MACE-MPA-0 (machine-learned potential) run on Cd1 Ga2 Na1 (Fm-3m, no. 225) (remark: doubtful: the cell and its end members may not have kept one structure) finished: enthalpy of mixing ΔH_mix from the Fm-3m end members NaCd3 and NaGa3 = 13.91 meV/atom